Calculated properties

formula  system  functional  remark  result
InGaZnO4 quenched into the amorphous state at 3 K ps⁻¹  O atom (neighbours Zn at 1.90 Å (which has 5 O), Zn at 2.00 Å (4 O), In at 2.13 Å (5 O); 2.42 Å from the defect) at an O vacancy holding one H (charge -1; as H on metal; the missing O was bonded to 2 Ga and 1 Zn; nearest metals Zn at 1.4 Å, Ga at 1.4 Å, Ga at 2.0 Å, Zn at 3.4 Å and Zn at 3.7 Å)  r2SCAN meta-GGA  such values missed their lab check; a learned potential made the glass; it may ionize in a larger cell; metals trap two of the electrons, and in HSE06 such forms are almost never as stable as charge +1  ¹⁷O quadrupolar coupling constant C_Q -2.47 MHz; quadrupolar asymmetry 0.14
In-Ga-Zn oxide (amorphous, 1:3:6 metal atomic ratio)  O atom (bonded to 1 Ga and 2 Zn; 3.81 Å from the defect) at an O vacancy (charge 0; the missing O was bonded to 1 In, 1 Ga and 2 Zn; nearest metals Ga at 1.7 Å, Zn at 1.7 Å, Zn at 1.9 Å, In at 2.8 Å and Ga at 3.5 Å)  LAK on r2SCAN geometries  such values missed their lab check; a learned potential made the glass  ¹⁷O quadrupolar coupling constant C_Q 5.15 MHz
In-Ga-Zn oxide (amorphous, 10:1:1 metal atomic ratio)  O atom (bonded to 2 In and 1 Zn at 1.90 to 2.12 Å), defect-free, quenched sample 1  LAK on r2SCAN geometries  such values missed their lab check; a learned potential made the glass  ¹⁷O quadrupolar coupling constant C_Q -3.72 MHz
amorphous Ga2O3  O atom (neighbours Ga at 1.86 Å (which has 4 O), Ga at 1.89 Å (5 O), Ga at 1.98 Å (4 O); 2.69 Å from the defect) at interstitial H (charge -1; as H on metal; nearest metals Ga at 1.6 Å, Ga at 2.3 Å, Ga at 2.6 Å, Ga at 2.7 Å and Ga at 3.1 Å)  r2SCAN meta-GGA  such values missed their lab check; a learned potential made the glass; usually not the lowest form at this charge; includes a lasting rearrangement of the glass  ¹⁷O quadrupolar coupling constant C_Q 4.87 MHz; quadrupolar asymmetry 0.67
In-Ga-Zn oxide (amorphous, 1:1:2 metal atomic ratio)  O atom (bonded to 1 Ga and 3 Zn at 1.82 to 2.22 Å), defect-free, quenched sample 4  r2SCAN meta-GGA  such values missed their lab check; a learned potential made the glass  ¹⁷O quadrupolar coupling constant C_Q -2.62 MHz; quadrupolar asymmetry 0.39
a-Ga-Zn-O (cation ratio Ga:Zn = 1:5)  O atom (bonded to 1 Ga and 3 Zn at 1.86 to 2.10 Å), defect-free, quenched sample 2  r2SCAN meta-GGA  such values missed their lab check; a learned potential made the glass  ¹⁷O quadrupolar coupling constant C_Q -3.90 MHz; quadrupolar asymmetry 0.55
In-Ga-Zn oxide (amorphous, 1:1:4 metal atomic ratio)  O atom (bonded to 3 Zn; 3.36 Å from the defect) at an O vacancy (charge 0; the missing O was bonded to 1 In and 3 Zn; nearest metals Zn at 1.5 Å, Zn at 1.7 Å, In at 1.9 Å, Zn at 2.5 Å and Zn at 3.6 Å)  r2SCAN meta-GGA  such values missed their lab check; a learned potential made the glass  ¹⁷O quadrupolar coupling constant C_Q 3.84 MHz; quadrupolar asymmetry 0.38
a-Ga-Zn-O (cation ratio Ga:Zn = 5:1)  O atom (bonded to 2 Ga and 1 Zn; 2.98 Å from the defect) at interstitial H (charge +1; as a hydroxyl; nearest metals Ga at 2.4 Å, Zn at 2.4 Å, Ga at 2.6 Å, Ga at 3.1 Å and Ga at 3.2 Å)  LAK on r2SCAN geometries  such values missed their lab check; a learned potential made the glass; the sign means little, as η is near 1  ¹⁷O quadrupolar coupling constant C_Q -4.75 MHz
amorphous In2O3  O atom (bonded to 4 In; 2.92 Å from the defect) at interstitial H (charge -1; as H on metal; nearest metals In at 1.9 Å, In at 2.0 Å, In at 2.9 Å, In at 3.0 Å and In at 3.2 Å)  HSE06 on r2SCAN geometries  such values missed their lab check; a learned potential made the glass; usually not the lowest form at this charge  ¹⁷O quadrupolar coupling constant C_Q -2.04 MHz
a-In-Ga-O (cation ratio In:Ga = 1:5)  O atom (bonded to 2 In and 1 Ga; 2.83 Å from the defect) at an O vacancy (charge 0; the missing O was bonded to 3 Ga; nearest metals Ga at 1.5 Å, Ga at 1.6 Å, Ga at 2.2 Å, Ga at 3.5 Å and Ga at 3.9 Å)  LAK on r2SCAN geometries  such values missed their lab check; a learned potential made the glass  ¹⁷O quadrupolar coupling constant C_Q 5.33 MHz
In-Ga-Zn oxide (amorphous, 1:2:1 metal atomic ratio)  O atom (bonded to 1 In, 2 Ga and 1 Zn; to 2 Ga and 1 Zn without the defect; 2.57 Å from the defect) at an O vacancy holding two H (charge 0; as two H on metals; the missing O was bonded to 1 Ga and 3 Zn; nearest metals Zn at 1.7 Å, Zn at 1.9 Å, Zn at 1.9 Å, Ga at 2.4 Å and In at 3.5 Å)  LAK on r2SCAN geometries  such values missed their lab check; a learned potential made the glass; includes a lasting rearrangement of the glass  ¹⁷O quadrupolar coupling constant C_Q -3.04 MHz
In-Ga-Zn oxide (amorphous, 3:1:2 metal atomic ratio)  O atom (of a hydroxyl; neighbours In at 2.16 Å (which has 6 O), In at 2.17 Å (6 O), Zn at 2.25 Å (5 O); H at 0.981 Å; 0.98 Å from the defect) at interstitial H (charge -1; as a hydroxyl; nearest metals Zn at 2.2 Å, In at 2.5 Å, In at 2.7 Å, Ga at 3.3 Å and Ga at 3.3 Å)  LAK on r2SCAN geometries  such values missed their lab check; a learned potential made the glass; the structure isn't a minimum in HSE06; it may ionize in a larger cell; metals trap two of the electrons, and in HSE06 such forms are almost never as stable as charge +1; includes a lasting rearrangement of the glass  ¹⁷O quadrupolar coupling constant C_Q -5.75 MHz; quadrupolar asymmetry 0.57
a-In-Ga-O (cation ratio In:Ga = 1:2)  O atom (bonded to 2 In and 1 Ga; 3.94 Å from the defect) at interstitial H (charge +1; as a hydroxyl; nearest metals Ga at 2.3 Å, In at 2.5 Å, In at 2.5 Å, Ga at 2.7 Å and Ga at 2.9 Å)  LAK on r2SCAN geometries  such values missed their lab check; a learned potential made the glass  ¹⁷O quadrupolar coupling constant C_Q 4.07 MHz
In-Ga-Zn oxide (amorphous, 2:1:2 metal atomic ratio)  O atom (bonded to 1 In, 1 Ga and 1 Zn; 1.57 Å from the defect) at interstitial H (charge -1; as a hydroxyl; nearest metals Zn at 2.3 Å, Ga at 2.5 Å, Ga at 2.5 Å, Zn at 2.6 Å and Zn at 2.8 Å)  HSE06 on r2SCAN geometries  such values missed their lab check; a learned potential made the glass; metals trap two of the electrons, and in HSE06 such forms are almost never as stable as charge +1  ¹⁷O quadrupolar coupling constant C_Q -3.66 MHz
amorphous In-Zn oxide (In:Zn = 1:3)  O atom (bonded to 1 In and 3 Zn at 1.94 to 2.15 Å), defect-free, quenched sample 4  HSE06 on r2SCAN geometries  such values missed their lab check; a learned potential made the glass  ¹⁷O quadrupolar coupling constant C_Q -2.64 MHz
a-In-Ga-O (cation ratio In:Ga = 3:1)  O atom (bonded to 1 In and 2 Ga at 1.86 to 2.25 Å), defect-free, quenched sample 1  LAK on r2SCAN geometries  such values missed their lab check; a learned potential made the glass  ¹⁷O quadrupolar coupling constant C_Q -3.69 MHz
amorphous In-Ga-Zn oxide (In:Ga:Zn = 2:2:1)  O atom (bonded to 3 In and 1 Zn at 2.09 to 2.26 Å), defect-free, quenched sample 4  r2SCAN with semicore states  such values missed their lab check; a learned potential made the glass; the sign means little, as η is near 1  ¹⁷O quadrupolar coupling constant C_Q -1.87 MHz
In-Ga-Zn oxide (amorphous, 3:1:1 metal atomic ratio)  O atom (bonded to 2 In and 1 Zn; 3.24 Å from the defect) at an O vacancy holding one H (charge -1; as H on metal; the missing O was bonded to 3 In; nearest metals In at 1.8 Å, In at 2.0 Å, In at 2.5 Å, Zn at 2.6 Å and In at 3.6 Å)  HSE06 on r2SCAN geometries  such values missed their lab check; a learned potential made the glass; metals trap two of the electrons, and in HSE06 such forms are almost never as stable as charge +1  ¹⁷O quadrupolar coupling constant C_Q -5.19 MHz
In-Ga-Zn oxide (amorphous, 4:1:1 metal atomic ratio)  O atom (bonded to 2 In and 1 Ga at 1.90 to 2.09 Å), defect-free, quenched sample 3  r2SCAN with semicore states  such values missed their lab check; a learned potential made the glass  ¹⁷O quadrupolar coupling constant C_Q 4.77 MHz
In-Ga-Zn oxide (amorphous, 2:3:1 metal atomic ratio)  O atom (bonded to 1 In and 2 Ga; 3.08 Å from the defect) at interstitial H (charge +1; as a hydroxyl; nearest metals Ga at 2.4 Å, Zn at 2.8 Å, In at 2.8 Å, In at 3.4 Å and In at 3.5 Å)  HSE06 on r2SCAN geometries  such values missed their lab check; a learned potential made the glass  ¹⁷O quadrupolar coupling constant C_Q 5.03 MHz
a-In-Zn-O (cation ratio In:Zn = 1:1)  O atom (bonded to 2 In and 2 Zn; 3.15 Å from the defect) at an O vacancy (charge +2; the missing O was bonded to 3 In and 1 Zn; nearest metals Zn at 2.1 Å, In at 2.4 Å, In at 2.6 Å, In at 2.7 Å and Zn at 2.8 Å)  HSE06 on r2SCAN geometries  such values missed their lab check; a learned potential made the glass  ¹⁷O quadrupolar coupling constant C_Q -2.08 MHz
In-Ga-Zn oxide (amorphous, 1:3:2 metal atomic ratio)  O atom (bonded to 3 In and 1 Zn at 1.92 to 2.25 Å), defect-free, quenched sample 5  HSE06 on r2SCAN geometries  such values missed their lab check; a learned potential made the glass  ¹⁷O quadrupolar coupling constant C_Q 1.47 MHz
a-In-Ga-O (cation ratio In:Ga = 2:1)  O atom (bonded to 3 In and 1 Ga; 2.72 Å from the defect) at interstitial H (charge -1; as H on metal; nearest metals In at 1.9 Å, In at 2.0 Å, In at 2.4 Å, Ga at 2.7 Å and Ga at 3.2 Å)  LAK on r2SCAN geometries  such values missed their lab check; a learned potential made the glass; usually not the lowest form at this charge  ¹⁷O quadrupolar coupling constant C_Q -3.26 MHz
In-Ga-Zn oxide (amorphous, 2:1:1 metal atomic ratio)  O atom (bonded to 2 In and 2 Zn; 2.51 Å from the defect) at an O vacancy holding two H (charge +2; as one H on metal and a hydroxyl; the missing O was bonded to 1 In, 1 Ga and 2 Zn; nearest metals In at 1.8 Å, Zn at 2.0 Å, Zn at 2.2 Å, Ga at 2.4 Å and Zn at 3.6 Å)  LAK on r2SCAN geometries  such values missed their lab check; a learned potential made the glass  ¹⁷O quadrupolar coupling constant C_Q -2.22 MHz